MgAl4ZrN6 in Cm; GGA-PBEsol; electron band mass 0.96 m0
Al2 In3 N6 Sc1 in P31m, trigonal; GGA-PBEsol; volume 13.4 A^3/atom
Hf3V2N5 in Immm; GGA-PBE (remark: doubtful); electron spin polarization in an energy window around EF 21.08 %; highest spin magnetic moment among all atomic sites 0.422 μB
CuAu-ordered GaP₀.₅As₀.₅; r²SCAN; volume 21.5 A^3/atom